ilmenite-type MnGeO3, +2.4% biaxial strain in the (0001) plane, other dimensions held
functional: rigid-ion Morse (force field)
energy relative to the unstrained cell: 17.12 meV/atom
mean in-plane stress, positive in tension: 10.32 GPa

Cu2AuSn in Fm-3m
functional: PBE
volume: 16.4 Å³ per atom